Simulation summary

Q: What does ωB97M-V//ωB97X-D3(BJ) give for the gas-phase dissociation GeH(NMe2)2⁺ → GeH(NMe2) + NMe2⁺ (rearranged) (remark: not checked against measurements)?
A: The dissociation energy at 0 K is 1.11 eV.

Q: What does ωB97M-V//ωB97X-D3(BJ) give for the gas-phase dissociation ScCl2(OtBu)⁺ → ScCl2⁺ + OtBu (remark: not checked against measurements)?
A: The dissociation energy at 0 K is 2.72 eV.

Task: estimate the ωB97M-V//ωB97X-D3(BJ) result for the gas-phase dissociation MnCp(CO)2(N2)⁻ (in loosely held pieces) → MnCp(CO)(N2)⁻ + CO (remark: not checked against measurements; the double hybrid and the other functionals disagree; spin-contaminated).
Answer: dissociation energy at 0 K 1.34 eV

Task: estimate the ωB97M-V//ωB97X-D3(BJ) result for the gas-phase dissociation ZrCl3(dmae)⁺ (rearranged) → ZrCl3 + dmae⁺ (rearranged) (dmae: 2-dimethylaminoethoxo) (remark: not checked against measurements).
Answer: dissociation energy at 0 K 1.87 eV

Task: estimate the ωB97M-V//ωB97X-D3(BJ) result for the gas-phase dissociation Ag(MeCp)⁺ → Ag⁺ + MeCp (remark: not checked against measurements; unsure, as CCSD(T) disagrees).
Answer: dissociation energy at 0 K 1.91 eV

Task: estimate the ωB97M-V//ωB97X-D3(BJ) result for the gas-phase dissociation SnCl3(hfac)⁺ → SnCl3 + hfac⁺ (rearranged) (hfac: hexafluoroacetylacetonato) (remark: not checked against measurements).
Answer: dissociation energy at 0 K 3.11 eV

Q: What does ωB97M-V//ωB97X-D3(BJ) give for the gas-phase dissociation MgCp(NEt2)⁻ → Mg(NEt2)⁻ + Cp (remark: not checked against measurements; the ion is at best metastable)?
A: The dissociation energy at 0 K is 2.37 eV.

Task: estimate the ωB97M-V//ωB97X-D3(BJ) result for the gas-phase dissociation Cu(OH)(iPr-amd)⁺ → Cu(iPr-amd) + OH⁺ (iPr-amd: N,N'-diisopropylacetamidinato) (remark: not checked against measurements; the double hybrid and the other functionals disagree).
Answer: dissociation energy at 0 K 8.85 eV

Task: estimate the ωB97M-V//ωB97X-D3(BJ) result for the gas-phase dissociation Nb(tBu)Cl4⁻ → NbCl4⁻ + tBu (remark: not checked against measurements).
Answer: dissociation energy at 0 K 1.39 eV

Task: estimate the ωB97M-V//ωB97X-D3(BJ) result for the gas-phase dissociation La(iPr-fmd)3⁺ → La(iPr-fmd)2 + iPr-fmd⁺ (rearranged) (iPr-fmd: N,N'-diisopropylformamidinato) (remark: not checked against measurements).
Answer: dissociation energy at 0 K 3.98 eV

Task: estimate the ωB97M-V//ωB97X-D3(BJ) result for the gas-phase dissociation LaCp2Br⁺ → LaCp2⁺ + Br (remark: not checked against measurements).
Answer: dissociation energy at 0 K 1.27 eV

Q: What does ωB97M-V//ωB97X-D3(BJ) give for the gas-phase dissociation Sn(tBu)(NMe2)3⁺ → Sn(tBu)(NMe2)2 + NMe2⁺ (rearranged) (remark: not checked against measurements)?
A: The dissociation energy at 0 K is 1.35 eV.

Task: estimate the ωB97M-V//ωB97X-D3(BJ) result for the gas-phase dissociation Pt(OH)(acac)⁻ → Pt(OH)⁻ + acac (acac: acetylacetonato) (remark: not checked against measurements).
Answer: dissociation energy at 0 K 3.33 eV

Q: What does ωB97M-V//ωB97X-D3(BJ) give for the gas-phase dissociation of the loosely bound SeH(NiPr2)⁻ complex into SeH⁻ and NiPr2 (remark: not checked against measurements)?
A: The dissociation energy at 0 K is 0.46 eV.

Task: estimate the ωB97M-V//ωB97X-D3(BJ) result for the gas-phase dissociation LaCl2(OSiMe3)⁺ → LaCl2 + OSiMe3⁺ (rearranged) (remark: not checked against measurements).
Answer: dissociation energy at 0 K 2.79 eV

Task: estimate the ωB97M-V//ωB97X-D3(BJ) result for the gas-phase dissociation CrCpF⁻ → CrCp + F⁻ (remark: not checked against measurements).
Answer: dissociation energy at 0 K 3.15 eV

Task: estimate the ωB97M-V//ωB97X-D3(BJ) result for the gas-phase dissociation Nb(NMe2)⁺ → Nb + NMe2⁺ (rearranged) (remark: not checked against measurements).
Answer: dissociation energy at 0 K 3.15 eV

Q: What does ωB97M-V//ωB97X-D3(BJ) give for the gas-phase dissociation SbH2(NHtBu)⁻ → SbH2⁻ + NHtBu (remark: not checked against measurements; the ion is at best metastable)?
A: The dissociation energy at 0 K is 0.69 eV.

Task: estimate the ωB97M-V//ωB97X-D3(BJ) result for the gas-phase fragmentation of SiCl3(NiPr2)⁺ to neutral SiCl3 and a rearranged NiPr2⁺ ion (remark: not checked against measurements).
Answer: dissociation energy at 0 K 0.55 eV

Task: estimate the ωB97M-V//ωB97X-D3(BJ) result for the gas-phase dissociation NbCl4(NHtBu)⁺ → NbCl4 + NHtBu⁺ (rearranged) (remark: not checked against measurements; the ion is at best metastable).
Answer: dissociation energy at 0 K -1.17 eV

Task: estimate the ωB97M-V//ωB97X-D3(BJ) result for the gas-phase dissociation Co(CO)2(NO)(PMe3)⁺ → Co(CO)2(PMe3)⁺ + NO (remark: not checked against measurements; far from the other functionals; spin-contaminated).
Answer: dissociation energy at 0 K 0.80 eV

Task: estimate the ωB97M-V//ωB97X-D3(BJ) result for the gas-phase dissociation MgCp(tBu)⁺ → MgCp + tBu⁺ (remark: not checked against measurements).
Answer: dissociation energy at 0 K 1.81 eV

Q: What does ωB97M-V//ωB97X-D3(BJ) give for the gas-phase dissociation ZrCl3(hmds)⁻ → ZrCl3 + hmds⁻ (hmds: bis(trimethylsilyl)amido) (remark: not checked against measurements)?
A: The dissociation energy at 0 K is 3.40 eV.

Q: What does ωB97M-V//ωB97X-D3(BJ) give for the gas-phase dissociation Ti(SiH3)(NMe2)3⁺ (rearranged) → Ti(SiH3)(NMe2)2⁺ (rearranged) + NMe2 (remark: not checked against measurements; a ground state's spin is unsure)?
A: The dissociation energy at 0 K is 3.58 eV.

Q: What does ωB97M-V//ωB97X-D3(BJ) give for Cr(C2H4)(CO)5⁺ → CO⁺ + Cr(C2H4)(CO)4 (gas phase) (remark: not checked against measurements; far from the other functionals; the double hybrid and the other functionals disagree)?
A: The dissociation energy at 0 K is 8.34 eV.

Q: What does ωB97M-V//ωB97X-D3(BJ) give for the gas-phase dissociation Pt(OH)(hfac)⁻ → Pt(OH)⁻ + hfac (hfac: hexafluoroacetylacetonato) (remark: not checked against measurements)?
A: The dissociation energy at 0 K is 4.43 eV.

Task: estimate the ωB97M-V//ωB97X-D3(BJ) result for the gas-phase dissociation LaCl2(NHtBu)⁻ → LaCl(NHtBu)⁻ (rearranged) + Cl (remark: not checked against measurements).
Answer: dissociation energy at 0 K 5.39 eV

Task: estimate the ωB97M-V//ωB97X-D3(BJ) result for the gas-phase dissociation MgCpPh⁻ → MgCp + Ph⁻ (remark: not checked against measurements).
Answer: dissociation energy at 0 K 2.15 eV

Task: estimate the ωB97M-V//ωB97X-D3(BJ) result for the gas-phase dissociation AlMe2(hmds)⁻ → AlMe(hmds)⁻ + CH3 (hmds: bis(trimethylsilyl)amido) (remark: not checked against measurements; the ion is at best metastable).
Answer: dissociation energy at 0 K 2.31 eV

Q: What does ωB97M-V//ωB97X-D3(BJ) give for the gas-phase dissociation MoCl(NCMe)⁻ (rearranged) → MoCl⁻ + MeCN (NCMe: acetonitrile) (remark: not checked against measurements; the ion may have a lower form; a ground state's spin is unsure)?
A: The dissociation energy at 0 K is 1.70 eV.

Task: estimate the ωB97M-V//ωB97X-D3(BJ) result for the gas-phase dissociation SeCl(NHtBu)⁻ (in loosely held pieces) → Se(NHtBu) + Cl⁻ (remark: not checked against measurements).
Answer: dissociation energy at 0 K 0.81 eV

Task: estimate the ωB97M-V//ωB97X-D3(BJ) result for the gas-phase dissociation LaH(OiPr)2⁻ → LaH(OiPr) + OiPr⁻ (remark: not checked against measurements).
Answer: dissociation energy at 0 K 3.65 eV